Formula  Space group  System  Theory  γ_surf [J/m2]
HgGeSe  Imm2  (100) surface  r2SCAN+rVV10  0.28
Hf5CeSr24O36 (01-11)  P-3  -  DFT-r2SCAN  0.98
tristrontium magnesium disilicate (Sr3MgSi2O8)  C2/c  (010) surface plane  DFT-r2SCAN  1.18
In5P3Te3  Cm  (001) surface  r2SCAN+rVV10  0.64
tantalum arsenide (TaAs)  I41md  (112) surface plane  DFT-r2SCAN  2.01
Co2ZrY2 (013)  Immm  -  DFT-r2SCAN  1.35
Zr6O  P-31m  (10-10) surface  DFT-r2SCAN  1.84
Hf3Ge2 (110)  P4/mbm  -  DFT-r2SCAN  2.10